formula & symmetry & system & functional & electronic DOS in a window of about ±0.2 eV centered on the Fermi energy [states/eV per atom] \\
\hline
Ti-Ag-Cu-Al compound TiAg$_{2}$Cu$_{3}$Al$_{4}$ & Cm & (010) surface plane, film 4.1 angstroms in thickness & r2SCAN+D3(BJ)-ATM & 0.543 \\